{"compound": "CeIrSi3", "space_group": "I4mm", "method": "PBEsol+U", "volume [Å³/atom]": 17.1}
{"compound": "Nb2Ru", "space_group": "P-3m1", "system": "at 4 GPa", "method": "r2SCAN", "volume [Å³/atom]": 16.1}
{"compound": "BaSrSc2Se6", "space_group": "Cm", "method": "PBEsol", "remark": "without LO-TO splitting", "highest zone-center phonon [cm-1]": 270}
{"compound": "rhombohedral Sn₂Si₇C", "space_group": "R3m", "system": "-1.5% (0001) biaxial strain", "method": "GFN1-xTB (tight binding)", "energy relative to the unstrained cell [meV/atom]": 5.108, "mean in-plane stress, positive in tension [GPa]": -2.334}
{"compound": "L12 CrPt3", "space_group": "Pm-3m", "system": "+0.75% biaxial strain in the (110) plane", "method": "v2-sregTM", "magnetic moment [μB/atom]": 0.69, "experiment": "unstrained CrPt3 (Cu3Au type, Pm-3m): saturation moment per atom 0.545 μB (0 K, ordered state)"}
{"compound": "rhombohedral AlGa₃N₂Sb₂", "space_group": "R3m", "method": "r2SCAN", "remark": "without LO-TO splitting", "highest zone-center phonon [cm-1]": 735}
{"compound": "rhombohedral Ga₄Te₂SeS", "space_group": "R3m", "method": "r2SCAN+D3(BJ)", "lowest optical phonon at the zone centre (negative if imaginary) [cm⁻¹]": 18.88}
{"compound": "NbNiCo4", "space_group": "F-43m", "method": "HSE06", "remark": "doubtful: the run may have ended in a false, metastable or unconverged electronic or spin state; without LO-TO splitting", "highest zone-center phonon [cm-1]": 276}
{"compound": "monoclinic Mo₂V", "space_group": "C2/m", "method": "r2SCAN+rVV10", "volume [Å³/atom]": 14.7}
{"compound": "orthorhombic ZnHf₂N", "space_group": "Cmcm", "method": "HSE06", "formation energy [eV/atom]": -1.03}
{"compound": "orthorhombic Sc₃As₂S", "space_group": "Immm", "system": "-1% (100) biaxial strain", "method": "HSE06", "theoretical band gap [eV]": 0.00}
{"compound": "tetragonal In₄CuAg", "space_group": "P4/mmm", "method": "PBEsol", "volume [Å³/atom]": 22.0}
{"compound": "monoclinic ZnNi₂La₂", "space_group": "C2/m", "method": "HSE06", "density of states within about 0.4 eV of the Fermi level [states/eV per atom]": 0.553}
{"compound": "orthorhombic La₂MgCa", "space_group": "Pmm2", "method": "HSE06", "bulk modulus [GPa]": 22}
{"compound": "orthorhombic CdSiPAs", "space_group": "I2₁2₁2₁", "system": "lattice fixed to that of MgSiPAs", "method": "HSE06", "theoretical band gap [eV]": 1.72}
{"compound": "monoclinic Nb₂CP₂", "space_group": "C2/m", "method": "PBEsol+DMFT", "largest lasting moment of a d shell in the paramagnet [μB]": 0.000, "largest instantaneous moment of a d shell [μB]": 1.688, "mass enhancement of the quasiparticles": 1.054}